Computed values

H-adatom-decorated vanadium-on-Mo defect in unsupported monolayer MoS$_{2}$ (2H phase) by DFT-HSE06 (remark: such sites, shapes and spins missed their lab check) -> μ$_{spin}$, net, at charge 0 0.0 μB, nearest-neighbour V–S distance in charge state 0 2.30 Å, Q$_{B}$(V) at q = 0 1.45 e, nearest-neighbour H–S distance in charge state 0 1.35 Å, H height above the top atomic layer in charge state 0 1.20 Å, Q$_{B}$(H) at q = 0 0.07 e
CH3CH2CH adsorbed on Si-terminated tetragonal MoSi2(112) by rev-vdW-DF2 (remark: this method missed its lab check) -> ΔE$_{f}$ [CH$_{4}$(g)/H$_{2}$(g) reference] 1.70 eV
cell of 16 MgO formula units in the NaCl structure with 2 Be substituting for Mg, one quasi-random cell, (111) film clamped to the lattice of VN, space group P1, pseudocubic axes a ≤ b ≤ c by DFT-PBEsol (remark: the same calculation in r2SCAN+rVV10 missed its lab check; r2SCAN+rVV10 missed a lab check of how strain shifts anatase's soft mode) -> wavenumber of the soft transverse optical phonon polarised along a 483 cm-1, b-axis soft-mode frequency 478 cm-1, c-axis soft-mode frequency 393 cm-1, soft-mode fraction of the ionic dielectric constant along a 0.13, soft-mode share of the b-axis lattice permittivity 0.12, soft-mode fraction of the ionic dielectric constant along c 0.11
gas-phase elimination of an atomic oxygen anion from AlOF$_{2}$⁻ to leave AlF$_{2}$ by ωB97M-V//ωB97X-D3(BJ) (remark: not checked against measurements) -> ΔE of dissociation at 0 K 6.52 eV
wurtzite AlN with Lu on 25% of the cation sites, stress-free, one quasi-random Al36Lu12N48 cell, uniform polarization reversal through the layered hexagonal structure by HSE06 on r2SCAN+rVV10 geometries (remark: not checked against measurements) -> activation barrier for ferroelectric switching 195.3 meV per formula unit
tantalum(III) nitride (P$\bar{6}$m2, no. 187), (0001) surface, WC-type structure, 17.3 Å slab, relaxed in the 1×1 cell, cut between atomic planes 1.44 Å apart, with Ta outermost on one side and N on the other, on the side cut with N outermost, for the outermost N atom by DFT-r2SCAN (remark: r2SCAN probably overstates the clean faces' magnetism) -> outward displacement from the ideal bulk position -0.32 Å, in-plane displacement from the bulk position 0.00 Å, Bader charge -1.25 e, d$_{min}$(N-Ta) 1.987 Å
bare (0001) face of beta-Si$_{3}$N$_{4}$, surface N atom (bonded to 2 Si, and to Al of the adsorbate; 0.3 Å below the adsorbate-free surface's top heavy atom) beside intact adsorbed AlCl3, coverage = 0.67/nm2 by r2SCAN ΔSCF on r2SCAN+rVV10 geometries (remark: its lab check passed, but had no case like this; the surface is metastable, as it has a lower form; at best metastable, as a reacted form is lower) -> E$_{B}$(N 1s) (adsorbate-free surface E$_{vac}$ = 0, calibrated to one experimental line) 402.94 eV, nitrogen 1s core-electron binding energy shift (ΔCEBE) from the same level in the substrate 0.30 eV, N 1s CLS in the initial-state approximation, relative to the substrate peak 0.15 eV, final-state contribution to the N 1s core-level shift relative to the substrate peak 0.15 eV
MoCl$_{5}$ on Mo(110) bearing a (2×1) half layer of O at threefold sites, coverage 0.89 per nm², reacted: split into MoCl4 (on Mo and O) and Cl (on Mo), 1 Mo-Cl bond opened by vdW-DF2 (remark: not checked against measurements; other products may be lower) -> reactive chemisorption energy, gas-phase reference (negative = exothermic) -2.90 eV
P42/nmc tetragonal ZrO$_{2}$ containing 3.12% barium and 6.25% tantalum on the metal sites, zero stress, one Zr$_{29}$Ta$_{2}$BaO$_{64}$ special quasirandom structure (SQS) by r2SCAN+rVV10 (remark: not checked against measurements) -> one third of the trace of the optical dielectric tensor 5.09
the reaction CH2CHCH2* → CH2CHCH* + H* on Ni/Si-terminated NiSi(111) by optB88-vdW//rev-vdW-DF2 (remark: not checked against measurements) -> ΔE$_{rxn}$ (species adsorbed separately) 0.37 eV
SiMe2Cl2 adsorbed on bare Ir(111), molecularly adsorbed at 0.98 per nm² by r2SCAN+rVV10 (remark: at best metastable, as a reacted form is lower in r2SCAN+rVV10) -> net charge of the adsorbed species by Bader partitioning 0.07 e, work function change upon adsorption -0.62 eV
the gas-phase dissociative electron attachment e⁻ + GaMe(Me-amd) → GaMe + Me-amd⁻, Me-amd: N,N'-dimethylacetamidinato by PBE0-D3(BJ)//ωB97X-D3(BJ) (remark: not checked against measurements) -> thermochemical threshold at 0 K 0.71 eV